Computed values

| Compound | Space group | Theory | Result |
|---|---|---|---|
| K(UO2)2(C2O4)2(OH)·2H2O | P21/m, no. 11 | r2SCAN+U | hole effective mass along a direction 4° from [10−1] 1.4 m_e; m*h,b 6.5 m_e; effective mass of holes at 25° to the bc-plane normal 28 m_e |
| SiSe | C2, no. 5 | r2SCAN+rVV10 | stiffness coefficient c11 70.2 GPa; stiffness coefficient c12 23.0 GPa; stiffness coefficient c13 19.3 GPa; stiffness coefficient c22 94.8 GPa; stiffness coefficient c23 3.8 GPa; stiffness coefficient c33 21.7 GPa |
| InSe2 | C2/m, no. 12 | r2SCAN+rVV10 shifted to the HSE06 gap | computed onset energy in excess of the band gap Eg 0.82 eV; photon energy at which the direct absorption coefficient reaches 10 μm⁻¹ 1.94 eV; direct absorption coefficient at 589 nm 14 per μm; ideal PCE at 0.5 μm absorber thickness (direct transitions only) 13.1 % |
| La4MgGa2 | R-3m, no. 166 | DFT (r2SCAN) | ρλ product along the least favorable axis 23.3 ×10⁻¹⁶ Ω m² |